First-principles data

## Cu4Zr3Pd (Im-3m)
DFT (PBE) results
remark: doubtful: it includes the strain energy of another functional's geometry
ΔE<sub>mix</sub> vs. Pm-3m CuZr and Pm-3m CuPd: 2.007 meV atom⁻¹